Simulation summary

Calculations on La3Zn4Si2 [P-62m, #189] (lattice parameters set to Sc3Zn4Si2 values) with HSEsol+SOC yield a N(E) within ~0.2 eV of EF of 0.321 states/eV per atom.

Calculations on NbCoCu4 [F-43m] (-1.5% biaxial strain in the (001) plane) with BEEF-vdW yield a computed bandgap energy of 0.00 eV.

Calculations on La2RhGa4Ge2 [I4/mmm, #139] with MACE-MPA-0 (machine-learned potential) yield a lowest ω_opt(Γ) (< 0 if imaginary) of 62.74 cm^-1.

Calculations on MnBO3 [R-3c, #167] with r²SCAN+SOC yield a net magnetic moment μ of 0.80 μ_B/atom.

With AM05, we obtain for ordered SnS0.5Se0.5 [P4/mmm, #123] a computed bandgap energy of 0.00 eV.

Calculations on TiSnPtS6 [P3m1, #156] ((0001) in-plane biaxial strain of +1.6%, no out-of-plane cell relaxation) with rev-vdW-DF2 yield an E_strain of 5.727 meV/atom and a ⟨σ∥⟩ (tension positive) of 2.786 GPa.

Calculations on VSnO2 [R-3m, #166] with DFT (r2SCAN) yield a N(E) within ~0.2 eV of EF of 0.328 states/eV per atom, a Fermi velocity averaged over the Fermi surface of 4.587 10⁵ m/s, a degree of spin polarisation around EF of 68.55 % and a maximum local spin moment of 1.829 μ_B.

Calculations on CrRh2Te4 [C2/m, #12] ((100) plane strained biaxially by -3%) with DFT-PBEsol yield a largest Rh–ligand distance in the first coordination shell of 2.877 angstrom and an ε⊥ (normal to the (100) plane) of 3.141 %.